{"compound": "BaSrZr2O6", "space_group": "Fm-3m", "system": "+2.25% shear strain between [110] and [001]", "method": "optB88-vdW", "strain energy [meV atom⁻¹]": 1.962, "shear stress σs [GPa]": 1.901}
{"compound": "Pt6GeSi2", "space_group": "P31m", "system": "+2.25% biaxial strain in the (0001) plane, other dimensions held", "method": "PET-MAD-S 1.6 (machine-learned potential)", "strain energy [meV atom⁻¹]": 14.66, "average in-plane normal stress (+ tensile, − compressive) [GPa]": 6.290}
{"compound": "MgScAlO4", "space_group": "R3m", "system": "+0.5% biaxial strain in the (0001) plane", "method": "MACE-MPA-0 (machine-learned potential)", "strain energy [meV atom⁻¹]": 0.524, "average in-plane normal stress (+ tensile, − compressive) [GPa]": 1.499}
{"compound": "ordered Si0.5Ge0.5", "space_group": "Cm", "system": "+3% biaxial strain in the (001) plane, other dimensions held", "method": "CHGNet 0.3.0 (machine-learned potential)", "strain energy [meV atom⁻¹]": 13.42, "average in-plane normal stress (+ tensile, − compressive) [GPa]": 2.985}
{"compound": "Mo6PtAl", "space_group": "P-4m2", "system": "+1.5% uniaxial strain along [100]", "method": "EAM (force field)", "strain energy [meV atom⁻¹]": 3.694, "stress along the uniaxial loading direction (positive for tension) [GPa]": 4.844}
{"compound": "PdCoOS", "space_group": "R3m", "system": "-2.4% uniaxial strain along [0001]", "method": "AM05", "strain energy [meV atom⁻¹]": 8.533, "stress along the uniaxial loading direction (positive for tension) [GPa]": -9.278}
{"compound": "Hf4CP4", "space_group": "I4/mmm", "system": "-1.2% biaxial strain in the (001) plane", "method": "GGA-PBEsol", "strain energy [meV atom⁻¹]": 3.904, "average in-plane normal stress (+ tensile, − compressive) [GPa]": -2.148}
{"compound": "NaSr3BiO6", "space_group": "R-3c", "system": "+2.4% uniaxial strain along [1-100], other dimensions held", "method": "MACE-MPA-0 (machine-learned potential)", "strain energy [meV atom⁻¹]": 2.982, "stress along the uniaxial loading direction (positive for tension) [GPa]": 2.385}